Ca3Hf3Cd2C2 (P-4m2, no. 115), +1.5% biaxial strain in the (001) plane
functional: GGA-PBEsol
energy relative to the unstrained cell: 4.665 meV/atom
mean in-plane stress, positive in tension: 2.359 GPa